| formula | system | theory | remark | result |
|---|---|---|---|---|
| Si(100)-(2×1), with one H on each dimer atom | reaction TiBr4 → TiBr3* + Br* (opening one of the surface's Si-Si bonds), 1.18 nm² cell | r2SCAN+rVV10 | - | length of the new Ti-Si bond in the product 2.59 Å; length of the new Br-Si bond in the product 2.24 Å |
| Si$_{0.5}$Ge$_{0.5}$ (100) (2x1, H termination, 1 H/dimer atom) | reaction Si-H* + TiCl4 → Si-TiCl3* + HCl (ligand exchange on a hydrogen-ended surface), in-plane supercell area 1.22 nm² | r2SCAN+rVV10 | one random arrangement of the alloy | length of the new Ti-Si bond in the product 2.52 Å |